First-principles data

According to r2SCAN+rVV10, the etch step (*O)(*Si)(*SiF)SiF + HF(g) → (*O)(*SiF)SiF2 + *SiH (HF breaking the Si-Si back bond; O inserted in one of its back bonds) on F/Si(100)-(2×1) with F-Si-Si-F dimers (A_cell = 1.18 nm²) has a difference in outward supercell dipole between the transition state and the starting surface (TS minus surface) of 0.12 e Å, a Hirshfeld charge on the reacting F atom at the transition state of -0.03 e, a Hirshfeld charge on the reacting H atom at the transition state of 0.13 e and a Δμz per cell (surface with adsorbed products − initial surface, z pointing out of the surface) of 0.03 e Å. At the r2SCAN+rVV10 level, the etch step (*Ge)3GeCl + HF(g) → (*Ge)3GeF + HCl(g) (HF replacing Cl) on (111) surface of germanium with every outermost atom terminated by a single chlorine atom (A_cell = 1.25 nm²) shows a difference in outward supercell dipole between the transition state and the starting surface (TS minus surface) of 0.02 e Å, a Hirshfeld charge on the reacting Ge atom at the transition state of 0.17 e, a Hirshfeld charge on the reacting Cl atom at the transition state of -0.08 e, a Hirshfeld charge on the reacting F atom at the transition state of -0.17 e, a Hirshfeld charge on the reacting H atom at the transition state of 0.08 e and a dipole moment change Δμz per cell (z pointing out of the surface, after minus before the step, any volatile product removed) of -0.06 e Å. According to r2SCAN+rVV10, the reaction H2S → SH* + H* (dissociative adsorption) on fully dehydroxylated α-quartz SiO2(0001) surface terminated by siloxane bridges (A_cell = 1.44 nm²) (remark: the saddle covers only part of the step; the saddle may be that of another motion) has a transition-state shift in the cell's outward dipole with respect to the surface before the reaction step of -0.02 e Å. According to r2SCAN+rVV10, the etch step (*Si)2SiCl2 → the surface without it + SiCl2(g) (SiCl2 leaving; once the site has reacted with 1 Cl2) on Cl-terminated Si0.5Ge0.5(100)-(2×1) with one Cl per dimer atom (Si site with initial bond lengths Si–Cl 2.04 and 2.06 Å, Si–Si 2.33 and 2.33 Å, cleavage of the 2.33 Å bond, 1.22 nm² surface cell) (remark: includes the strain of a crowded layer; one random arrangement of the alloy) has a dipole moment change Δμz per cell (z pointing out of the surface, after minus before the step, any volatile product removed) of -0.01 e Å. According to r2SCAN+rVV10, the etch step CH3F(g) → CH3 (on 1 N) + F (on 1 Al) (CH3F breaking its C-F bond) on bare AlN(10-10) (0.93 nm² cell) has a Δμz per cell (surface with adsorbed products − initial surface, z pointing out of the surface) of -0.17 e Å. According to r2SCAN+rVV10, the etch step (*N)2(*NH)SiF + HF(g) → (*N)2SiF2···*NH2 (HF adding across the Si-N back bond (to *NH)) on β-Si3N4(0001) slab covered with 6.0 F/nm² and 6.0 NH/nm² (A_cell = 1.50 nm²) has a difference in outward supercell dipole between the transition state and the starting surface (TS minus surface) of -0.12 e Å and a Δμz per cell (surface with adsorbed products − initial surface, z pointing out of the surface) of -0.17 e Å.